First-principles data

With DFT-PBEsol, we obtain for a (100)-oriented film of AlAu₂Ca₂ (≈15-Å-thick layer with the outermost Au substituted by Ag, indices in the ordered crystal's lattice basis) a mean distance to the nearest neighbour of 2.786 Å, a height between the outermost atoms of 12.84 Å and a distance from a replaced site to the nearest atom of the rest of the film of 2.604 Å.
Calculations on the ordered Ba₀.₅Sr₀.₅Ge (010) surface in #26 (slab thickness = 6.3 Å) with DFT (r2SCAN) yield a mean distance to the nearest neighbour of 2.853 Å, a distance between the film's outermost nuclei of 4.962 Å and a shortest distance between two atoms of 2.612 Å.
With DFT-PBEsol, we obtain for the NiPdCo₂ (112̄0) surface in #187 (slab thickness = 7.7 Å) a mean distance to the nearest neighbour of 2.394 Å, a distance between the film's outermost nuclei of 6.915 Å and a shortest distance between two atoms of 2.322 Å.
Calculations on the SnPbMgSe₃ (112̄0) surface in #156 (slab thickness = 6.2 Å) with hybrid DFT (HSE06) yield a mean distance to the nearest neighbour of 2.647 Å, a distance between the film's outermost nuclei of 4.407 Å and a shortest distance between two atoms of 2.487 Å.
Calculations on the Au₂TlRbI₄ (001) surface in #23 (slab thickness = 4.3 Å) with hybrid DFT (HSE06) yield a mean distance to the nearest neighbour of 2.830 Å, a distance between the film's outermost nuclei of 3.469 Å and a shortest distance between two atoms of 2.582 Å.
Calculations on the InRuLa₃ (101̄0) surface in #194 (slab thickness = 13.0 Å) with DFT (r2SCAN) yield a mean distance to the nearest neighbour of 2.931 Å, a distance between the film's outermost nuclei of 11.24 Å and a shortest distance between two atoms of 2.671 Å.
Calculations on the InCaF₆ (001) surface in #225 (slab thickness = 4.3 Å) with DFT (r2SCAN) yield a mean distance to the nearest neighbour of 2.088 Å, a distance between the film's outermost nuclei of 4.045 Å and a shortest distance between two atoms of 2.023 Å.
With DFT-PBEsol, we obtain for the (11-20) surface of Ru2RhCo3 in P3m1 (3.9 Å film) a mean distance to the nearest neighbour of 2.362 Å, a distance between the film's outermost nuclei of 2.561 Å and a shortest distance between two atoms of 2.254 Å.
Calculations on the (110) surface of RhPt in I41/amd (5.4 Å film) with DFT (r2SCAN) yield a mean distance to the nearest neighbour of 2.606 Å, a distance between the film's outermost nuclei of 3.981 Å and a shortest distance between two atoms of 2.579 Å.
With DFT (r2SCAN), we obtain for the V₃SrO₈ (110) surface in #12 (slab thickness = 9.3 Å) a mean distance to the nearest neighbour of 1.750 Å, a distance between the film's outermost nuclei of 7.377 Å and a shortest distance between two atoms of 1.597 Å.
Calculations on the Bi₂YLa (112̄0) surface in #166 (slab thickness = 4.5 Å) with DFT (r2SCAN) yield a mean distance to the nearest neighbour of 3.071 Å, a distance between the film's outermost nuclei of 2.606 Å and a shortest distance between two atoms of 3.038 Å.
With DFT-PBEsol, we obtain for a (001)-oriented film of Cr₂TeO₆ (~9 Å thick, outermost O replaced by Se) a mean distance to the nearest neighbour of 2.003 Å, a height between the outermost atoms of 11.47 Å and a distance from a replaced site to the nearest atom of the rest of the film of 2.373 Å.
With DFT (r2SCAN), we obtain for the Ir₃Cr (0001) surface in #194 (slab thickness = 8.5 Å) a mean distance to the nearest neighbour of 2.631 Å, a distance between the film's outermost nuclei of 6.410 Å and a shortest distance between two atoms of 2.621 Å.
Calculations on the ZnHg₂MgTe₄ (112̄0) surface in #160 (slab thickness = 11.3 Å) with hybrid DFT (HSE06) yield a mean distance to the nearest neighbour of 2.723 Å, a distance between the film's outermost nuclei of 9.752 Å and a shortest distance between two atoms of 2.602 Å.
With hybrid DFT (HSE06), we obtain for the Hg₂MgSe₃ (100) surface in #44 (slab thickness = 4.3 Å) a mean distance to the nearest neighbour of 2.539 Å, a distance between the film's outermost nuclei of 2.583 Å and a shortest distance between two atoms of 2.511 Å.
Calculations on the (001) surface of MgPd2As in Pnma (8.4 Å film) with DFT (r2SCAN) yield a mean distance to the nearest neighbour of 2.532 Å, a distance between the film's outermost nuclei of 7.295 Å and a shortest distance between two atoms of 2.421 Å.
Calculations on the (11-20) surface of Co5Pd3 in P3m1 (6.5 Å film) with DFT-PBEsol yield a mean distance to the nearest neighbour of 2.406 Å, a distance between the film's outermost nuclei of 5.476 Å and a shortest distance between two atoms of 2.297 Å.
Calculations on the (11-20) surface of YNi4Ga2Al in R-3m (4.0 Å film) with DFT (r2SCAN) yield a mean distance to the nearest neighbour of 2.418 Å, a distance between the film's outermost nuclei of 2.311 Å and a shortest distance between two atoms of 2.321 Å.
With DFT-PBEsol, we obtain for a (100)-oriented film of Ag₃Au₈ (film thickness ~13 Å, {510}-oriented with respect to the parent cubic axes, Pt in place of the outermost Au) a mean distance to the nearest neighbour of 2.791 Å, a height between the outermost atoms of 12.08 Å and a distance from a replaced site to the nearest atom of the rest of the film of 2.650 Å.
Calculations on the ZnCu₆ (101̄1) surface in #148 (slab thickness = 4.2 Å) with DFT (r2SCAN) yield a mean distance to the nearest neighbour of 2.437 Å, a distance between the film's outermost nuclei of 3.287 Å and a shortest distance between two atoms of 2.413 Å.
With DFT (r2SCAN), we obtain for the CaBa₂F₆ (010) surface in #71 (slab thickness = 11.9 Å) a mean distance to the nearest neighbour of 2.360 Å, a distance between the film's outermost nuclei of 11.79 Å and a shortest distance between two atoms of 2.168 Å.
With DFT (r2SCAN), we obtain for the VNbHf₂N₄ (010) surface in #8 (slab thickness = 7.8 Å) a mean distance to the nearest neighbour of 2.057 Å, a distance between the film's outermost nuclei of 6.330 Å and a shortest distance between two atoms of 1.923 Å.
Calculations on the NiSeS (001) surface in #198 (slab thickness = 14.2 Å) with DFT (r2SCAN) yield a mean distance to the nearest neighbour of 2.287 Å, a distance between the film's outermost nuclei of 13.17 Å and a shortest distance between two atoms of 2.258 Å.
With DFT (r2SCAN), we obtain for the AlRh₂Sc₃ (101) surface in #123 (slab thickness = 12.3 Å) a mean distance to the nearest neighbour of 2.713 Å, a distance between the film's outermost nuclei of 11.05 Å and a shortest distance between two atoms of 2.546 Å.
Calculations on the germanium(IV) oxide (100) surface in #62 (slab thickness = 7.2 Å) with hybrid DFT (HSE06) yield a mean distance to the nearest neighbour of 1.764 Å, a distance between the film's outermost nuclei of 4.437 Å and a shortest distance between two atoms of 1.697 Å.
With DFT (r2SCAN), we obtain for the Al₃Ag (100) surface in #59 (slab thickness = 7.3 Å) a mean distance to the nearest neighbour of 2.704 Å, a distance between the film's outermost nuclei of 5.788 Å and a shortest distance between two atoms of 2.667 Å.
Calculations on the Al₃Ta₂ (100) surface in #43 (slab thickness = 9.1 Å) with DFT (r2SCAN) yield a mean distance to the nearest neighbour of 2.656 Å, a distance between the film's outermost nuclei of 8.411 Å and a shortest distance between two atoms of 2.530 Å.
Calculations on the AuIr₂La₃Mg₃ (101̄0) surface in #189 (slab thickness = 13.1 Å) with DFT (r2SCAN) yield a mean distance to the nearest neighbour of 2.774 Å, a distance between the film's outermost nuclei of 12.47 Å and a shortest distance between two atoms of 2.629 Å.
Calculations on the (10-10) surface of Mg6ZnIn2 in P-62m (7.0 Å film) with DFT (r2SCAN) yield a mean distance to the nearest neighbour of 2.898 Å, a distance between the film's outermost nuclei of 5.066 Å and a shortest distance between two atoms of 2.794 Å.
Calculations on the Ni₂MoTi₃ (110) surface in #123 (slab thickness = 6.6 Å) with DFT (r2SCAN) yield a mean distance to the nearest neighbour of 2.528 Å, a distance between the film's outermost nuclei of 4.406 Å and a shortest distance between two atoms of 2.397 Å.
Calculations on a (101̄0)-oriented film of AlAg₅ (t_film ≈ 9 Å, surface ∥ parent {11-20}_hex, Au replacing the outermost Ag) with DFT-PBEsol yield a mean distance to the nearest neighbour of 2.681 Å, a height between the outermost atoms of 6.954 Å and a distance from a replaced site to the nearest atom of the rest of the film of 2.591 Å.
With DFT (r2SCAN), we obtain for the Sn₃CdSe₄ (110) surface in #123 (slab thickness = 11.8 Å) a mean distance to the nearest neighbour of 2.721 Å, a distance between the film's outermost nuclei of 9.229 Å and a shortest distance between two atoms of 2.651 Å.